First-principles data

InSBr (space group P21/m, monoclinic) by DD-RSH-CAM with spin-orbit coupling -> calculated lowest direct band-to-band transition energy minus band gap in DD-RSH-CAM 0.08 eV
V6SeS11 (space group Pmn21, orthorhombic) by r2SCAN+rVV10 -> crystal density 3.81 g/cm3, decomposition energy (negative if stable) 27 meV per atom, cohesive energy of the solid 4.71 eV/atom
BaYO(BO3) (space group P-6m2, hexagonal) by hybrid DFT (HSE06) -> calculated lowest direct bandgap 5.68 eV
Pa2CoSb4 (space group P-4m2, tetragonal) by r2SCAN+rVV10 -> net magnetic moment μ 0.0 μB per atom
YBeSi (space group P63/mmc, hexagonal) by DFT (r2SCAN) -> ΔEf -0.7 eV/atom
CuNiGa4S8 (space group P-4, tetragonal) by DFT (r2SCAN) -> ΔEf -0.6 eV/atom
VSiF6 (space group P-31c) by r2SCAN+U -> crystal density 3.64 g/cm3, decomposition energy (negative if stable) 8 meV per atom
ScGa3P4 (space group P-43m, cubic) by hybrid DFT (HSE06) -> ΔEf -0.6 eV/atom